First-principles data

Q: What does r²SCAN give for the (210) surface plane of cubic Si7C in P-43m (outermost layer a half layer of Si, subsurface Si and SiC)?
A: The WF is 4.6 eV.